formula; symmetry; method; total magnetic moment per atom [μB/atom]
tetragonal Ti₂MnCo₅B₂; P4/mbm; r²SCAN; 0.54
MoNi2Rh6; C2/m; r²SCAN; 0.16
tetragonal AcHg₂F₈; I422; r²SCAN; 0.09
half-Heusler UPtSn; -; r²SCAN; 0.00